Simulation summary

## TaVO$_{5}$ (P2$_{1}$/m), N on the O site ($\mathrm{N_{O}}$) (next to 1 V), 5% N substitution
r2SCAN results
total spin moment per cell: 1 μ_B
highest spin magnetic moment among all atomic sites: 0.511 μ_B